crystal, symmetry, case, theory, remark, energy of substitution [eV]
strontium dialuminate (SrAl4O7), C2/c, "Zr_{Al} defect (site 1 of 2), 1 out of 8", MACE-MPA-0 (machine-learned potential), -, 0.34
In4Ga2PAs5, Pmm2, "Si_{As} defect (site 3 of 5), 1 out of 10", SG4, doubtful: it includes the strain energy of another functional's geometry, 1.34
TiMoMn4, F-43m, "Fe_{Mn} defect, 1 out of 16", r²SCAN, -, 0.19
VRuCoSi3, R3m, "Pd_{Ru} defect, 1 out of 4", HSE06, -, 0.29
Sc4AlN5, I4/m, "Sn_{Sc} defect, 1 out of 12", PET-MAD-S 1.6 (machine-learned potential), -, 4.94
CdHg3Te4, P-4m2, "Ga substituting for Hg (site 2 of 2), 1 in 12", SOGGA11, -, 0.49
WPt6Au, P4/mmm, "Pd_{Au} defect, 1 out of 4", HSE06, -, -0.25
MAX-phase Ti2GaN, -, "Ta_{Ti} defect, 1 out of 16", PBEsol, -, 1.04
LaBiAl2O6, R3, "Sn_{Bi} defect, 1 out of 4", PBEsol, -, 0.68
orthorhombic barium silicide, -, "Au_{Si} defect (site 1 of 3), 1 out of 32", PBEsol, -, 0.80
HgZn2SSe2, Pm, "Al_{Zn} defect (site 2 of 4), 1 out of 8", PBEsol, -, 0.34
SrPdAg4, F-43m, "La_{Sr} defect, 1 out of 4", TPSS, doubtful: it includes the strain energy of another functional's geometry, -0.74